Simulation summary

- Si$_{2}$H$_{6}$ adsorbate on Si(110) with a complete Si–H termination layer, adsorbed as the whole molecule, 0.80 per square nanometre: RPBE-D3//r2SCAN+rVV10 (remark: not checked against measurements) adsorption energy E$_{ads}$ (negative = exothermic) -0.24 eV